First-principles data

With BLYP, we obtain for monteponite (cadmium monoxide) a density of states N(E) averaged over approximately E$_F$ ± 0.2 eV of 0.229 states/eV per atom and an average Fermi velocity of 2.194 10⁵ m/s.
Calculations on a (010)-oriented IrPtSi$_2$ surface (Pmc2$_1$) (6.0 Å slab) with DFT (PBEsol) yield a density of states N(E) averaged over approximately E$_F$ ± 0.2 eV of 0.433 states/eV per atom.
With DFT (PBEsol), we obtain for a (100)-oriented CoNiB$_2$ surface (P2$_1$/m) (11.1 Å slab) a density of states N(E) averaged over approximately E$_F$ ± 0.2 eV of 0.593 states/eV per atom.
With DFT (PBEsol), we obtain for Mn$_2$ZnAl (P4/mmm) a density of states N(E) averaged over approximately E$_F$ ± 0.2 eV of 0.686 states/eV per atom, an average Fermi velocity of 3.673 10⁵ m/s, a spin polarization around the Fermi energy of -47.99 % and a maximum local spin moment of 2.523 Bohr magnetons.